Calculated properties

Formula; System; Functional; Remark; Result
dimerized Si(100)-(2×1) surface saturated with one H atom per dimer atom; reaction Si-H* + SiH3Cl → Si-Cl* + SiH4, 1.18 nm² cell; r²SCAN+rVV10; not checked against measurements; "reaction energy (from the separated reactants to the adsorbed products) -0.20 eV; reaction energy (from the separated reactants to the separated products) -0.06 eV; desorption energy of the gaseous product 0.14 eV"
decomposition of surface-bound POF3 to surface-bound PF2O and fluorine adatom on Rh(211); -; RPBE//rev-vdW-DF2; not checked against measurements; reaction energy (each species adsorbed separately) -0.90 eV
amorphous SiO2 with 4.1 OH per nm²; reaction O-H* + SiMe2(nBu)(NMe2) → O-SiMe2(nBu)* + HNMe2 (SiMe2(nBu)(NMe2) = butyl(dimethylamino)dimethylsilane), 1.45 nm² cell; ωB97M-V//r²SCAN+rVV10; "not checked against measurements; one patch of a glass that a learned potential made; the gaseous product is hardly bound there; the slab has a lower form"; reaction energy (from the separated reactants to the adsorbed products) -1.32 eV
TiN (100), bare; "reaction [C4H7O]* + Mo(PhEt)2 → [C4H7O]Mo(PhEt)* + PhEt (Mo(PhEt)2 = bis(ethylbenzene)molybdenum) at a full inhibitor layer of butanal (bound by butanal → C4H7O* + ½ H2; 5.6 per nm²), 1.78 nm² cell"; r²SCAN+rVV10; "not checked against measurements; the separated products may be too high"; reaction energy (from the separated reactants to the separated products) 1.69 eV
amorphous Al2O3 film surface with an areal OH density of 7.2/nm²; "reaction MoCl5 → MoCl4* + Cl* at a full inhibitor layer of ethanethiol (bound by EtSH + OH* → C2H5S* + H2O; 4.5 per nm²), 1.11 nm² cell"; r²SCAN+rVV10; "not checked against measurements; a surface atom is drawn up, over an unknown barrier; one patch of a glass that a learned potential made; the slab has a lower form"; reaction energy (from the separated reactants to the adsorbed products) -0.41 eV
dissociation of adsorbed SiCl3CH3 into SiCl2CH3* and Cl* on Si-terminated Mo3Si(110); -; r²SCAN+rVV10//rev-vdW-DF2; not checked against measurements; reaction energy (each species adsorbed separately) -0.73 eV
decomposition of surface-bound CH3C(C)CH to surface-bound CH3C(C)C and hydrogen adatom on Ir(111); -; rev-vdW-DF2; not checked against measurements; reaction energy (each species adsorbed separately) 0.35 eV
glassy MgAl2O4; reaction Mg-O + H2O → Mg-OH + H-O of one molecule with one Mg-O bond, at one 2.27 Å bond picked for a low transition state, with the attacked Mg bonded to 5 O, and the leaving O to 2 Al and 2 Mg at angles of 86°, 89° and 127° to the bond; r²SCAN on r²SCAN+rVV10 geometries; "the same calculation in r2SCAN+rVV10 missed its lab check on reaction energies; a learned potential made the glass; other bonds change too; the search is unsure in glasses with a metal"; reaction energy (from the free gas and the empty glass, negative if favourable) -0.23 eV
pristine Ru(0001); "reaction HfCp(OMe)3 → C8H13HfO3* + H* (by C-H scission; HfCp(OMe)3 = (cyclopentadienyl)trimethoxohafnium) at a full inhibitor layer of bis(dimethylamino)dimethylsilane (bound by SiMe2(NMe2)2 → SiC6H17N2* + ½ H2; 1.9 per nm²), 1.57 nm² cell"; r²SCAN+rVV10; not checked against measurements; reaction energy (from the separated reactants to the adsorbed products) -0.30 eV
the reaction (Cp)* → cyclo[CCHCHCHCH]* + H* on Ni/Si-terminated NiSi(111); -; RPBE//rev-vdW-DF2; not checked against measurements; reaction energy (each species adsorbed separately) 0.14 eV
bare Cu(111); "reaction [CH3S]* + Hf(NMe2)4 → NMe2* + [CH3S]Hf(NMe2)3 (Hf(NMe2)4 = tetrakis(dimethylamido)hafnium) at a full inhibitor layer of methanethiol (bound by MeSH → CH3S* + ½ H2; 6.1 per nm²), 1.48 nm² cell"; r²SCAN+rVV10; not checked against measurements; reaction energy (from the separated reactants to the adsorbed products) 1.11 eV
elementary step CH2CH(CH2)O* + O* → CH2CH(CH)O* + OH* on Mo(111); -; rev-vdW-DF2; not checked against measurements; reaction energy (each species adsorbed separately) 0.44 eV